First-principles data

HgSrBa2O4 in P2/m, no. 10 by DFT (LDA) (remark: doubtful: it includes the strain energy of another functional's geometry) => formation energy -2.3 eV per atom